PBEsol + non-self-consistent spin-orbit coupling on rescaled r2SCAN geometries gives an unsupported (10$\bar{1}$0) film with a thickness of 0.56 nm, made of MoP [#187] (asymmetric slab of 4 atomic layers, P-terminated top surface, T = 300 K, transport along [1$\bar{2}$10]) (remark: not checked against measurements) a ballistic-limit G/W (chemical potential shift Δμ = -0.2 eV) of 4.47 G₀/nm, a ballistic-limit G/W (chemical potential shift Δμ = -0.1 eV) of 4.07 G₀/nm, a ballistic-limit G/W (chemical potential shift Δμ = +0.1 eV) of 4.04 G₀/nm and a ballistic-limit G/W (chemical potential shift Δμ = +0.2 eV) of 4.45 G₀/nm.